DFT results

r2SCAN meta-GGA gives the (100) face of PtRb$_2$As$_2$ in Cmcm (6.6 Å film) a surface energy σ of 0.18 J/m2.
DFT-LDA predicts that the (100) face of Zr$_4$N$_3$ in I4/mmm (11.4 Å film) (remark: doubtful: it includes the strain energy of another functional's geometry) has a surface energy σ of 1.95 J/m2.